r2SCAN with spin-orbit coupling, self-consistent run on WFe2B4 [#71] finished: MAE per unit volume K in r2SCAN with self-consistent spin-orbit coupling = 0.70 MJ/m³, magnetocrystalline anisotropy energy per magnetic site in r2SCAN with self-consistent spin-orbit coupling = 0.128 meV
r2SCAN with spin-orbit coupling, self-consistent run on Fe5OsAl2 [#115] finished: MAE per unit volume K in r2SCAN with self-consistent spin-orbit coupling = 0.77 MJ/m³, magnetocrystalline anisotropy energy per magnetic site in r2SCAN with self-consistent spin-orbit coupling = 0.095 meV
r2SCAN with spin-orbit coupling, self-consistent run on TaFeC [#123] finished: MAE per unit volume K in r2SCAN with self-consistent spin-orbit coupling = 3.71 MJ/m³, magnetocrystalline anisotropy energy per magnetic site in r2SCAN with self-consistent spin-orbit coupling = 0.843 meV
r2SCAN with spin-orbit coupling, self-consistent run on ThFe3Ni2 [#191] finished: MAE per unit volume K in r2SCAN with self-consistent spin-orbit coupling = -2.48 MJ/m³, magnetocrystalline anisotropy energy per magnetic site in r2SCAN with self-consistent spin-orbit coupling = -0.460 meV